HLE17 run on LiBeP in P-6m2 finished: calculated smallest direct gap = 2.308 eV
GW (G0W0 from r2SCAN) run on Ca2MgSe3 in P-3m1 finished: calculated smallest direct gap = 4.403 eV
WC run on ordered Mg0.5Hg0.5SiAs2 in I-4 finished: calculated smallest direct gap = 0.691 eV
DD-r2SCANH run on K2OsZnC6N6 in Fm-3m finished: calculated smallest direct gap = 6.681 eV, median energy of the optical transitions = 10.71 eV
HSE06 run on ZnScTlSSe3 in P1 finished: calculated smallest direct gap = 2.258 eV
B3PW91 run on CsRbH4As2 in Pm finished: calculated smallest direct gap = 2.803 eV
SCAN0 run on Rb2TiCl4Br2 in I4/mmm finished: calculated smallest direct gap = 4.092 eV
HLE16 run on Na2PtI6 in R-3, under uniaxial strain of +3% in the [11-20] direction, other dimensions fixed finished: calculated smallest direct gap = 1.251 eV
LDA run on zincblende MgSe in F-43m, +1.2% [001]/[110] shear strain finished: calculated smallest direct gap = 2.284 eV; vs experiment: unstrained MgSe (zinc blende, F-43m): band gap = 4.05 eV (300 K)
HSE06 run on In3NP2 in Imm2 finished: calculated smallest direct gap = 0.267 eV
HSEsol run on ordered ZnS0.75Se0.25 in Cm finished: calculated smallest direct gap = 2.871 eV
LDA run on CaZn3SeTe3 in R3m, (0001) in-plane biaxial strain of -1.6% finished: calculated smallest direct gap = 1.385 eV
HSE06 run on Al2GaAs3 in R3 finished: calculated smallest direct gap = 1.888 eV
LAK run on Pb2SnSTe2 in P3m1 (remark: doubtful: it relaxed to a cell whose proportions differ from the given one's by over 8%) finished: calculated smallest direct gap = 1.365 eV
HSE06 run on ordered GaP0.25As0.5Sb0.25 in I-4 finished: calculated smallest direct gap = 1.227 eV
revM11 run on K3AgO2 in Ibam finished: calculated smallest direct gap = 7.888 eV